1. Zr27Ti26C54As (P-1): r²SCAN density 5.85 g/cm^3, decomposition energy ΔE_d (compound minus competing phases) 117 meV per atom, cohesive energy 7.25 eV/atom, density of states at the Fermi energy 0.18 per eV per atom
2. Al₂₃U₈ (P4/mmm), no spin: r²SCAN V/N 19.3 Å³ per atom